Calculated properties

A neutral Ga vacancy (site 2 of 3) in Ga3Al2BAs6 [C2] (72-atom cell) was studied in r²SCAN, where its mean outward displacement of first-shell atoms from the defect site equals -0.188 Å and its largest host-atom relaxation distance equals 0.272 Å.